DFT results

## BaMgPF [#129]
PBE0 results
computed least direct gap: 3.13 eV
density: 3.97 g/cm³
energy above competing phases: -19 meV/atom

## MgZn3O4(010) [#8]
PET-MAD, on structures that it relaxed and DFT didn't results
remark: on (010), next to Mg and O
barrier to splitting gaseous H2 by a learned potential, which relaxed the structures: 0.18 eV
barrier to splitting adsorbed H2 by a learned potential, which relaxed the structures: 0.35 eV
transition-state energy for splitting H2 by a learned potential, which relaxed the structures: 0.18 eV
energy of H2's fragments side by side by a learned potential, which relaxed the structures: 0.15 eV

## Zn4Se3S(102) [#121]
DFT (r2SCAN) results
surface energy: 0.45 J/m²

## chalcopyrite CuGaTe2
DFT (r2SCAN) results
energy of formation: -0.34 eV per atom
experiment: formation enthalpy -168.2 kJ/mol, or -0.4358 eV/atom

## arsenopyrite-type RuSbS(010)
the study of adsorption in HSE06 (starting from r2SCAN+rVV10's structures) results
adsorption energy of CO by HSE06: -1.93 eV

## Zr5CN4 [R-3m], interstitial Zn
DFT (r2SCAN) results
binding energy of one added Zn atom: -7.09 eV
voltage for one added Zn atom: -3.54 V
volume that one added Zn atom takes up: 16.2 Å³
change of the cell's net moment with one Zn atom added: 0.00 μB

## Sc2MgO [P63/mmc], (0001) surface
DFT (r2SCAN) results
surface energy: 1.18 J/m²

## AgVP2Se6 [#1]
r2SCAN+rVV10 results
remark: with a line 95% as strong at 419 cm⁻¹
strongest infrared line: 440 cm⁻¹